Within HSE06+D3, W4SbN71 (P1) (spin polarization neglected) is found to have a cell volume per atom of 14.9 Å^3/atom.